At the r2SCAN level, the V_Al–Br complex in cubic CoAl [Pm3̄m] (Br coordinated by 8 Co and 6 Al) (remark: run without spin, though r2SCAN would give the crystal moments) shows a d_min(Br-Co) of 2.47 Å, a d_min(Br-Al) of 2.89 Å and an off-center displacement of Br from the vacancy at the nearest ideal Al site of 0.00 Å.